DFT results

1. Ca2VO4 (I-42d): HSE06 calculated minimum direct energy gap 2.84 eV
2. Tl2Ba4Cu2HgO10 (I4/mmm): HSE06 calculated minimum direct energy gap 1.44 eV
3. Ca2LaUO6 (Pc): r²SCAN+U calculated minimum direct energy gap 2.72 eV, calculated fundamental gap including spin–orbit effects 2.49 eV
4. CdAu2I4 (I-4): HSE06 calculated minimum direct energy gap 1.94 eV, calculated fundamental gap including spin–orbit effects 1.68 eV, calculated direct gap E_g,dir with spin-orbit coupling included 1.68 eV
5. ZnPt(CN)6 (Fm-3m): r2SCAN calculated minimum direct energy gap 5.60 eV, calculated fundamental gap including spin–orbit effects 5.43 eV
6. Cs2MgZnF6 (R-3m): HSE06 calculated minimum direct energy gap 7.73 eV, calculated fundamental gap including spin–orbit effects 7.67 eV
7. MgAlVO4 (Imma): HSE06 calculated minimum direct energy gap 3.16 eV
8. Rb2CuAsCl6 (Fm-3m): HSE06 calculated minimum direct energy gap 2.74 eV, calculated fundamental gap including spin–orbit effects 1.45 eV